DFT results

Q: What does DFT-PBE give for CrVO4-type thallic phosphate?
A: The bulk modulus B is 64 GPa.

Task: estimate the DFT-PBEsol result for ordered Na₀.₃₇₅Li₀.₆₂₅F (#22).
Answer: formation energy -2.82 eV/atom

Task: estimate the DFT (r2SCAN) result for WTi₃B₆ (#38).
Answer: magnetic moment per atom 0.00 μB/atom

Task: estimate the DFT-PBE result for WTaB₂ (#38).
Answer: magnetic moment per atom 0.00 μB/atom

Q: What does DFT (r2SCAN) give for GdBaRbH₆ (#189)?
A: The max. atomic moment is 6.89 Bohr magnetons, the magnetization is 0.00 T and the FM stabilisation energy against the most favourable competing order is -5 meV per magnetic atom.

Q: What does r2SCAN+rVV10 give for TlAlTe2 (Immm)?
A: The magnetic moment per atom is 0.00 μB/atom.

Task: estimate the DFT-PBE result for L11 PtCo.
Answer: density 15.46 g/cm^3, energy relative to competing phases 56 meV per atom, atomisation energy per atom 5.31 eV/atom and electronic density of states at the Fermi level N(E_F) 0.99 per eV per atom
Experimentally, PtCo (P4/mmm) has a density of 15.5 g/cm³.

Task: estimate the DFT-PBE result for CoB (cobalt monoboride) (#62).
Answer: bulk modulus B 305 GPa

Q: What does hybrid DFT (HSE06) give for BeSiO3 (Ama2)?
A: The theoretical smallest direct band-gap energy E_g,dir is 6.99 eV, the density is 2.33 g/cm^3 and the energy relative to competing phases is 107 meV per atom.

Q: What does r2SCAN+U give for WVMn₂O₆ (#1)?
A: The max. atomic moment is 4.13 Bohr magnetons, the magnetization is 0.74 T and the FM stabilisation energy against the most favourable competing order is -32 meV per magnetic atom.

Task: estimate the r2SCAN+rVV10 result for RbOH (rubidium hydroxide) (#99).
Answer: formation energy -1.41 eV/atom
Experiment gives RbOH (orthorhombic) a formation enthalpy of -413 kJ/mol (298 K).

Task: estimate the hybrid DFT (HSE06) result for Cu₂AgLiI₄ (#111).
Answer: theoretical band gap 3.07 eV

Task: estimate the DFT (r2SCAN) result for Ca6MgHg2 (P-62m).
Answer: density 3.69 g/cm^3, energy relative to competing phases 59 meV per atom, atomisation energy per atom 1.95 eV/atom and electronic density of states at the Fermi level N(E_F) 0.92 per eV per atom

Task: estimate the DFT (r2SCAN) result for Rh₄NaSbAs₂ (#123).
Answer: volume 17.7 Å³/atom

Q: What does DFT (r2SCAN) give for Na7Bi3O10 (P-1)?
A: The magnetic moment per atom is 0.00 μB/atom.

Q: What does r2SCAN+rVV10 give for HfMgCs₂Te₄ (#21)?
A: The density is 4.87 g/cm^3, the energy relative to competing phases is 51 meV per atom and the atomisation energy per atom is 3.65 eV/atom.

Task: estimate the DFT (r2SCAN) result for AuBe5-type Ni₅Zr (#216).
Answer: theoretical band gap 0.00 eV
In experiments on Ni5Zr (F-43m), the band gap is 0 eV (AuBe5 type, a metal, no gap).

Task: estimate the DFT-PBE result for Cs2BrCl (Cmmm).
Answer: theoretical smallest direct band-gap energy E_g,dir 4.01 eV

Task: estimate the r2SCAN+rVV10 result for Ba2HgPb (Fm-3m).
Answer: volume 37.2 Å³/atom

Task: estimate the hybrid DFT (HSE06) result for InTlBr₂ (#59).
Answer: theoretical smallest direct band-gap energy E_g,dir 2.19 eV

Task: estimate the DFT (r2SCAN) result for TcHfP (#189).
Answer: magnetic moment per atom 0.00 μB/atom

Task: estimate the DFT-PBE result for CuLiSe (#186).
Answer: volume 16.0 Å³/atom

Q: What does HSEsol give for Ag₃K₃P₂ (#166)?
A: The magnetic moment per atom is 0.00 μB/atom.

Task: estimate the G₀W₀@r2SCAN, before the exciton result for Cs2CaSnCl6 (Fm-3m).
Answer: theoretical G0W0 band gap without excitonic effects 5.81 eV